Simulation summary

crystal & space group & functional & result \\
\hline
Na3La2PuSe6 & C2/m, no. 12 & r2SCAN+rVV10 & magnitude of the Pu spin magnetic moment with spin-orbit coupling 4.65 Bohr magnetons; total spin magnetic moment with spin-orbit coupling 4.86 μB per formula unit \\
Ta4FeC2 & Cmcm, no. 63 & r²SCAN & magnitude of the Fe spin magnetic moment with spin-orbit coupling 1.70 Bohr magnetons; total spin magnetic moment with spin-orbit coupling 1.47 μB per formula unit \\
Zr2MnPt & P4/mmm, no. 123 & r²SCAN & magnitude of the Zr spin magnetic moment with spin-orbit coupling 0.44 Bohr magnetons; magnitude of the Mn spin magnetic moment with spin-orbit coupling 3.51 Bohr magnetons \\
Co3Ta2S8 & Pbam, no. 55 & r²SCAN & magnitude of the Co spin magnetic moment with spin-orbit coupling 1.04 Bohr magnetons; total spin magnetic moment with spin-orbit coupling 2.99 μB per formula unit \\
Sc8Co2Sn & C2/m, no. 12 & r²SCAN & magnitude of the Co spin magnetic moment with spin-orbit coupling 0.82 Bohr magnetons \\
URu2Zn20 & Fd-3m, no. 227 & r²SCAN & magnitude of the U spin magnetic moment with spin-orbit coupling 2.11 Bohr magnetons; total spin magnetic moment with spin-orbit coupling 2.28 μB per formula unit \\
GdPdAuSi2 & I-4m2, no. 119 & r²SCAN & magnitude of the Gd spin magnetic moment with spin-orbit coupling 7.08 Bohr magnetons \\
Bi5Ir2O12 & C2/m, no. 12 & r²SCAN & magnitude of the Ir spin magnetic moment with spin-orbit coupling 0.00 Bohr magnetons \\
Na2PuSbTe4 & P2/m, no. 10 & r2SCAN+rVV10 & magnitude of the Pu spin magnetic moment with spin-orbit coupling 4.77 Bohr magnetons \\
Fr2Np(AsO4)2 & I41/amd, no. 141 & r2SCAN+U & magnitude of the Np spin magnetic moment with spin-orbit coupling 2.57 Bohr magnetons; total spin magnetic moment with spin-orbit coupling 2.87 μB per formula unit \\
NiRhAu2 & P4mm & r²SCAN & magnitude of the Ni spin magnetic moment with spin-orbit coupling 0.94 Bohr magnetons; magnitude of the Rh spin magnetic moment with spin-orbit coupling 0.90 Bohr magnetons; total spin magnetic moment with spin-orbit coupling 1.80 μB per formula unit \\
KMnPuTe3 & P21/m, no. 11 & r2SCAN+rVV10 & magnitude of the Mn spin magnetic moment with spin-orbit coupling 4.23 Bohr magnetons; magnitude of the Pu spin magnetic moment with spin-orbit coupling 4.75 Bohr magnetons; total spin magnetic moment with spin-orbit coupling 4.85 μB per formula unit \\